cubic CoSi in #198, free-standing 3.07 nm thick (100) film, 56 atomic planes, top and bottom Co/Si-terminated and truncated 1.32 Å above the next Co/Si plane by RPBE on rescaled r2SCAN geometries (remark: not checked against measurements) → E − E_bulk per atom at 0 K 0.103 eV/atom, excess energy normalized by the nominal surface area at 0 K 2.33 J/m^2